Computed values

| Crystal | Symmetry | Theory | Density ρ [g/cm^3] | Mean nearest-neighbour distance [Å] | a-axis lattice constant [Å] | Lattice parameter b [Å] | c [Å] | Conventional unit cell angle β [degrees] |
|---|---|---|---|---|---|---|---|---|
| GeSO$_{3}$ | P2$_{1}$/m | PBEsol | 3.367 | 1.649 | 4.537 | 5.238 | 6.703 | 109.0 |